Mg2SnSiAs4 [I-4], +1% biaxial strain in the (100) plane by r2SCAN => harmonic mean of the directional hole effective masses 0.266 m_e, median ħω of optical transitions 4.137 eV, elastic strain energy 1.267 meV per atom, average in-plane normal stress (+ tensile, − compressive) 0.803 GPa
cubic dicobalt trioxide [Ia-3, no. 206] by LAK => calculated band-gap energy 1.17 eV; vs experimental value: Co2O3 (phase not stated): band gap = 1.8 eV (approximate value)